DFT results

BCl2 adsorbed on Cu(111) by RPBE//rev-vdW-DF2 (remark: the same calculation in rev-vdW-DF2 missed its lab check) → E_f [HCl(g)/BH₃(g)/H₂(g) reference] -1.07 eV
thermal ALD of RhSi on Si-terminated MnP-type RhSi(011) (b < a < c) using RhH(PF₃)₄ followed by SiH₃CH₃, doses: 10 Pa for 2 s then 100 Pa for 10 s, with 5 s purges by a mean-field microkinetic model on r2SCAN+rVV10//rev-vdW-DF2 (worse than guessing on published processes) (remark: this model missed its lab check; growth from the precursor alone may be false; saturation is unsure, as dense layers rebuild the surface; self-limited growth, with solid SiP favoured; not yet steady) → net growth per cycle of rhodium at a deposition temperature of 400 °C 0.16 atoms/nm², net growth per cycle of silicon at a deposition temperature of 400 °C 0.22 atoms/nm²
Cl/Si₀.₅Ge₀.₅(100)-(2×1) at a coverage of 1 Cl per dimer atom, recoil ejection of Cl from the surface, outward normal impulse on an outermost chlorine atom bound to 1 surface germanium atom, 1.22 nm² simulation cell at 0 K by HSE06 on r2SCAN geometries (remark: not checked against measurements) → rigid dissociation energy for loss of neutral Cl (no atoms relaxed) 3.54 eV
gas-phase dissociative electron attachment e⁻ + GaBr3(PMe3) → GaBr2(PMe3)⁻ + Br by PBE0-D3(BJ)//ωB97X-D3(BJ) (remark: not checked against measurements) → thermochemical reaction threshold ΔE(0 K) 1.63 eV
interstitial oxygen near the interface between amorphous HfO₂ and the underlying amorphous In₃GaZn₂O₈, 1.8 Å into the amorphous In3GaZn2O8 from interface 1, bonded to 1 Hf + 1 In + 1 O at charge +2, bonded to 2 Hf + 1 Zn at charge -2 by hybrid DFT (HSE06) (remark: one site in one model; shallow levels aren't counted; its depth differs with its charge) → stable charge state q at EF = EV (amorphous In₃GaZn₂O₈) 1 e, equilibrium defect charge in the n-type limit, EF = EC of amorphous In₃GaZn₂O₈ -2 e
amorphous HfO₂ with 6.7 OH/nm², reaction O-H* + HfCp(NMe2)3 → O-Hf(C5H5)(NMe2)2* + HNMe2 (HfCp(NMe2)3 = (cyclopentadienyl)tris(dimethylamido)hafnium) at a full inhibitor layer of butanoic acid (bound by nPrCOOH + OH* → C4H7O2* + H2O; 5.0 per nm²), less one molecule per cell,, at a gas pressure of 10 Pa, in a 1.19 nm² simulation cell by transition-state theory on optB88-vdW//r2SCAN+rVV10 (remark: not checked against measurements; a surface atom is drawn up, over an unknown barrier; an unconfirmed saddle; one patch of a glass that a learned potential made; with estimated vibrations) → Ea(from adsorbed state, 250 °C) in the Arrhenius rate law 1.82 eV, log10 of the forward rate constant from the adsorbed state (s⁻¹) at 250 °C -6.9, log10 of the reverse rate constant in s⁻¹ at 250 °C 7.8, log10 of the reactive uptake coefficient at 250 °C -15.0
Al2Ti [Cmmm], interstitial Al, with the a axis shorter than b by r2SCAN + transition-state theory with r2SCAN vibrations (remark: this method missed its lab check on diffusion in compounds) → log10(D_defect,b / cm² s⁻¹) at 300 °C -17.7
the reaction SiHOH* → SiOH* + H* on Si-terminated hexagonal MoSi2(10-11) by optB88-vdW//rev-vdW-DF2 (remark: the same calculation in rev-vdW-DF2 missed its lab check; the saddle has no imaginary mode on a rigid slab) → reaction barrier measured from the adsorbed reactant 0.29 eV